Computed values

compound	system	functional	remark	result
Ti on Si's site near the interface of SiO2 on the polar faces of 4H-SiC	1.3 Å into the 4H-SiC from interface 2, the C face, (000-1), of 4H-SiC against SiO2, at a site bonded to 4 C	DFT-HSE06	one site in one model; includes a wider rearrangement of the stack; its depth differs with its charge	disproportionation energy U_eff for 2 D^q → D^(q+1) + D^(q−1), q = -1 -0.63 eV
a Si vacancy near the interface of Al2O3 on 4H-SiC(0001)	4.0 Å into the 4H-SiC from interface 2, the C face, (000-1), of 4H-SiC against Al2O3, at a site bonded to 4 C	DFT-HSE06	one site in one model; the defect moves or rebonds away from this site; includes a wider rearrangement of the stack; involves a charge that breaks a bond of the interface's own; this method missed its lab check	disproportionation energy U_eff for 2 D^q → D^(q+1) + D^(q−1), q = +1 0.18 eV
interstitial O near the interface of amorphous HfO2 on amorphous SiO2	3.4 Å into the amorphous HfO2 from interface 2, bonded to 2 O at charge +2, bonded to 4 Hf at charge -2	TASK	one site in one model; includes a wider rearrangement of the stack; the defect moves or rebonds away from this site; the same calculation in HSE06 missed its lab check	disproportionation energy U_eff for 2 D^q → D^(q+1) + D^(q−1), q = -1 -1.10 eV
V_P near the Al2O3/InP(001) interface with In termination	2.0 Å deep in InP, measured from interface 1 (upper cation-terminated (001) face of InP against Al2O3), 4 In neighbours	TASK	one site in one model; includes a wider rearrangement of the stack; the same calculation in HSE06 missed its lab check	disproportionation energy U_eff for 2 D^q → D^(q+1) + D^(q−1), q = +2 -0.81 eV
interstitial O near the interface of amorphous HfO2 on amorphous InGaZnO4	1.1 Å into the amorphous HfO2 from interface 2, bonded to 1 Hf + 1 O + 1 Zn at charge +2, bonded to 3 Hf at charge -2	DFT-r2SCAN	one site in one model; the same calculation in HSE06 missed its lab check	disproportionation energy U_eff for 2 D^q → D^(q+1) + D^(q−1), q = -1 -0.76 eV
self-trapped holes (a peroxide at charge +2) in amorphous Ga-Zn oxide (Ga:Zn = 1:5)	on atoms within a few Å of an O site at the VBM, initial O–Zn bond lengths 1.90, 1.98, 1.98 and 2.01 Å	DFT-HSE06	a learned potential made the glass; not checked against measurements, and a related check on crystals missed; a single hole may be bound too weakly; one site in one model; includes a lasting rearrangement of the glass	effective correlation energy U -1.02 eV
N on O's site near the interface of SiO2 on the polar faces of Al0.25Ga0.75N	5.5 Å into the amorphous SiO2 from interface 2, the N face, (000-1), of Al0.25Ga0.75N against SiO2, at a site bonded to 2 Si	DFT-r2SCAN	one site in one model; its depth differs with its charge; the same calculation in HSE06 missed its lab check	disproportionation energy U_eff for 2 D^q → D^(q+1) + D^(q−1), q = 0 0.48 eV
O interstitial in 3:1:1 (In:Ga:Zn) amorphous In-Ga-Zn oxide	where, in charge state 0, a peroxide bond joins an O lying 1.99 Å from Zn and 2.18 Å from In to an O lying 2.15, 2.24 and 2.64 Å from three In atoms	DFT-r2SCAN	a learned potential made the glass; not checked against measurements, and a related check on crystals missed; a single hole may be bound too weakly; one site in one model; includes a lasting rearrangement of the glass	effective correlation energy U -0.79 eV
O_i defect in amorphous In-Zn oxide, cation ratio In:Zn = 5:1	at a site where it relaxes in charge state 0 to a peroxide ion, with O–In bonds of 2.19, 2.20 and 2.64 Å on one O and 2.13 and 2.29 Å on the other	HISS	a learned potential made the glass; not checked against measurements, and a related check on crystals missed; a single hole may be bound too weakly; one site in one model; includes a lasting rearrangement of the glass; a lower form of another sort isn't counted	effective correlation energy U -1.06 eV
O interstitial in the interfacial region of Al2O3 on As-terminated (001) In0.5Ga0.5As	0.2 Å into the In0.5Ga0.5As from interface 1, the upper As-terminated (001) face of In0.5Ga0.5As against Al2O3, bonded to 1 Al + 1 As at charge +2, bonded to 1 Al + 1 As at charge 0	DFT-HSE06	one site in one model; includes a wider rearrangement of the stack; this method missed its lab check	disproportionation energy U_eff for 2 D^q → D^(q+1) + D^(q−1), q = +1 -0.13 eV
arsenic vacancy (V_As) close to the interface of indium-terminated InAs(001) with Al2O3	5.1 Å deep in InAs, measured from interface 1 (upper cation-terminated (001) face of InAs against Al2O3), 4 In neighbours	HISS	one site in one model; the same calculation in HSE06 missed its lab check	disproportionation energy U_eff for 2 D^q → D^(q+1) + D^(q−1), q = 0 -0.18 eV; disproportionation energy U_eff for 2 D^q → D^(q+1) + D^(q−1), q = -1 0.59 eV
O interstitial near the amorphous Al2O3/bixbyite In2O3(001) interface	inside the amorphous Al2O3 film, 0.4 Å off interface 2, +2 state bonded to 2 aluminum and 1 indium, -2 state bonded to 4 aluminum	HISS	one site in one model; the defect moves or rebonds away from this site; its depth differs with its charge; a lower state of another sort isn't counted; the same calculation in HSE06 missed its lab check	disproportionation energy U_eff for 2 D^q → D^(q+1) + D^(q−1), q = +1 0.72 eV
interstitial O near the interface of amorphous Al2O3 on amorphous InGaZnO4	6.0 Å into the amorphous InGaZnO4 from interface 2, bonded to 2 O at charge +2, bonded to 1 Ga + 3 In + 1 Zn at charge -2	TASK	one site in one model; includes a wider rearrangement of the stack; the defect moves or rebonds away from this site; not converged with the cell's size; the same calculation in HSE06 missed its lab check	disproportionation energy U_eff for 2 D^q → D^(q+1) + D^(q−1), q = +1 0.24 eV; disproportionation energy U_eff for 2 D^q → D^(q+1) + D^(q−1), q = -1 -0.70 eV
interstitial H atom near the interface of Al0.5Ga0.5N strained in-plane to GaN(0001)	Al0.5Ga0.5N on N-face GaN(000-1), interface 2, 5.1 Å deep in the GaN, 1 N neighbours for q = +1, 3 Ga for q = -1	DFT-HSE06	one site in one model; its depth differs with its charge; this method missed its lab check	disproportionation energy U_eff for 2 D^q → D^(q+1) + D^(q−1), q = 0 -1.82 eV
Ga-vacancy defect near the interface of a pseudomorphically strained Al0.25Ga0.75N epilayer on GaN(0001)	d = 1.6 Å from interface 1 into Al0.25Ga0.75N, the Ga face (0001) of GaN against Al0.25Ga0.75N, 4-fold N coordination	DFT-HSE06	one site in one model; a broken-symmetry spin state; this method missed its lab check	disproportionation energy U_eff for 2 D^q → D^(q+1) + D^(q−1), q = 0 0.71 eV
arsenic vacancy (V_As) close to the interface of gallium-terminated GaAs(001) with HfO2	1.8 Å deep in GaAs, measured from interface 1 (upper cation-terminated (001) face of GaAs against HfO2), 4 Ga neighbours	DFT-HSE06	one site in one model; the defect moves or rebonds away from this site; includes a wider rearrangement of the stack; not converged with the cell's size; this method missed its lab check	disproportionation energy U_eff for 2 D^q → D^(q+1) + D^(q−1), q = -2 -1.17 eV; disproportionation energy U_eff for 2 D^q → D^(q+1) + D^(q−1), q = -3 1.72 eV
Sc_Hf defect near the interface between amorphous HfO2 and the amorphous InGaZn4O7 beneath it	0.7 Å from interface 1 in a-HfO2, coordinated by 5 O	TASK	one site in one model; involves a charge at which the stack's own anions bond to each other; the same calculation in HSE06 missed its lab check	disproportionation energy U_eff for 2 D^q → D^(q+1) + D^(q−1), q = 0 0.04 eV
V_Si near the SiO2/Si(111) interface	site with 4 bonded Si neighbours, 4.9 Å into Si from interface 1	DFT-HSE06	one site in one model; a nearby site is lower; a lower state of another sort isn't counted; this method missed its lab check	disproportionation energy U_eff for 2 D^q → D^(q+1) + D^(q−1), q = +1 0.23 eV; disproportionation energy U_eff for 2 D^q → D^(q+1) + D^(q−1), q = 0 0.84 eV
As vacancy in the interfacial region of pseudomorphic In0.5Ga0.5As on InP(001)	at a depth of 9.6 Å in the In0.5Ga0.5As from interface 2, with 2 Ga + 2 In as nearest neighbors	TASK	one site in one model; not converged with the cell's size; the same calculation in HSE06 missed its lab check	disproportionation energy U_eff for 2 D^q → D^(q+1) + D^(q−1), q = 0 0.00 eV; disproportionation energy U_eff for 2 D^q → D^(q+1) + D^(q−1), q = -1 0.41 eV
interstitial O2 molecule in a-GaZnO with Ga:Zn = 1:1	mean across sites adjacent to voids	DFT-HSE06	a learned potential made the glass; not checked against measurements, and a related check on crystals missed	effective correlation energy U 0.06 eV
near-interface V_Si in the Hf0.5Zr0.5O2/SiO2/Si(001) gate stack	Si side of interface 1 (upper Si(001) face adjoining SiO2), depth 7.2 Å, site with 4 Si neighbors	DFT-HSE06	one site in one model; a nearby site is lower; a lower state of another sort isn't counted; the defect moves or rebonds away from this site; this method missed its lab check	disproportionation energy U_eff for 2 D^q → D^(q+1) + D^(q−1), q = 0 0.28 eV; disproportionation energy U_eff for 2 D^q → D^(q+1) + D^(q−1), q = -1 0.42 eV
Ga_Si near the Si3N4/Al0.25Ga0.75N heterointerface on the polar faces	4.0 Å on the a-Si3N4 side of interface 1, Al0.25Ga0.75N(0001) metal face, site bonded to 4 N atoms	DFT-HSE06	one site in one model; its rebonding leaves an atom further out short of a bond; involves a charge at which the stack's own anions bond to each other; this method missed its lab check	disproportionation energy U_eff for 2 D^q → D^(q+1) + D^(q−1), q = 0 -0.01 eV
interstitial H near the interface of non-crystalline SiO2 on β-Ga2O3(-201)	1.6 Å from interface 2 in a-SiO2, bonded to 1 O for q = +1 and to 1 Ga for q = -1	DFT-HSE06	one site in one model; the H stays a proton, with its electrons on the stack's own atoms; not converged with the cell's size; its depth differs with its charge; this method missed its lab check	disproportionation energy U_eff for 2 D^q → D^(q+1) + D^(q−1), q = 0 -3.81 eV
Al on Hf's site near the interface of amorphous HfO2 on amorphous Al2O3	2.2 Å into the amorphous HfO2 from interface 2, at a site bonded to 6 O	DFT-r2SCAN	one site in one model; involves a charge at which the stack's own anions bond to each other; not converged with the cell's size; the same calculation in HSE06 missed its lab check	disproportionation energy U_eff for 2 D^q → D^(q+1) + D^(q−1), q = 0 -0.07 eV
Ga vacancy near the SiO2/GaN(1-100) interface	at a depth of 0.6 Å in the GaN from interface 2, with 3 N + 1 O as nearest neighbors	TASK	one site in one model; includes a wider rearrangement of the stack; the carrier is trapped on other atoms nearby; not converged with the cell's size; the same calculation in HSE06 missed its lab check	disproportionation energy U_eff for 2 D^q → D^(q+1) + D^(q−1), q = +2 -0.43 eV; disproportionation energy U_eff for 2 D^q → D^(q+1) + D^(q−1), q = +1 2.42 eV; disproportionation energy U_eff for 2 D^q → D^(q+1) + D^(q−1), q = 0 0.30 eV
H_i near the m-ZrO2(001)/a-SiO2 interface	0.4 Å from interface 1 in a-SiO2, bonded to 1 O for q = +1 and to 2 Zr for q = -1	HISS	one site in one model; the H stays a proton, with its electrons on the stack's own atoms; its depth differs with its charge; the same calculation in HSE06 missed its lab check	disproportionation energy U_eff for 2 D^q → D^(q+1) + D^(q−1), q = 0 -1.64 eV
interstitial H near the interface of GeO2 on Ge(001)	5.0 Å into the amorphous GeO2 from interface 1, bonded to 1 O at charge +1, bonded to 1 O at charge -1	DFT-r2SCAN	one site in one model; includes a wider rearrangement of the stack; the H stays a proton, with its electrons on the stack's own atoms; not converged with the cell's size; its depth differs with its charge; the same calculation in HSE06 missed its lab check	disproportionation energy U_eff for 2 D^q → D^(q+1) + D^(q−1), q = 0 0.06 eV
V_N near the a-Al2O3/a-Si3N4 interface	5.2 Å from interface 2 in a-Si3N4, coordinated by 3 Si	DFT-r2SCAN	one site in one model; the same calculation in HSE06 missed its lab check	disproportionation energy U_eff for 2 D^q → D^(q+1) + D^(q−1), q = +1 1.94 eV; disproportionation energy U_eff for 2 D^q → D^(q+1) + D^(q−1), q = 0 -0.34 eV; disproportionation energy U_eff for 2 D^q → D^(q+1) + D^(q−1), q = -1 1.10 eV
S_O substitutional defect near the interface of amorphous HfO2 on 1L MoS2	1.4 Å from interface 2 in a-HfO2, coordinated by 3 Hf	TASK	one site in one model; includes a wider rearrangement of the stack; not converged with the cell's size; an unsure charge correction; its depth differs with its charge; the same calculation in HSE06 missed its lab check	disproportionation energy U_eff for 2 D^q → D^(q+1) + D^(q−1), q = +5 -0.95 eV
O interstitial in low-density amorphous InGaZnO4 (4.75 g/cm³)	where the defect of charge 0 is a peroxide species, first O coordinated to Zn at 1.92 Å and In at 2.20 Å, second to In at 2.14 and 2.31 Å	HSE06 (relaxed in HSE06)	a learned potential made the glass; not checked against measurements, and a related check on crystals missed; one site in one model; includes a lasting rearrangement of the glass	effective correlation energy U -1.08 eV
V_Si near the interface of SiO2 on a strain-relaxed Si0.75Ge0.25(001) substrate	at a depth of 3.8 Å in the Si0.75Ge0.25 from interface 1, with 1 Ge + 3 Si as nearest neighbors	HISS	one site in one model; includes a wider rearrangement of the stack; the carrier is trapped on other atoms nearby; its rebonding leaves an atom further out short of a bond; the defect moves or rebonds away from this site; not converged with the cell's size; the same calculation in HSE06 missed its lab check	disproportionation energy U_eff for 2 D^q → D^(q+1) + D^(q−1), q = -1 -0.25 eV
Zn_Hf defect near the interface between amorphous HfO2 and the amorphous InGa3Zn2O8 beneath it	1.0 Å from interface 1 in a-HfO2, coordinated by 5 O	DFT-r2SCAN	one site in one model; involves a charge at which the stack's own anions bond to each other; not converged with the cell's size; the same calculation in HSE06 missed its lab check	disproportionation energy U_eff for 2 D^q → D^(q+1) + D^(q−1), q = -1 -0.69 eV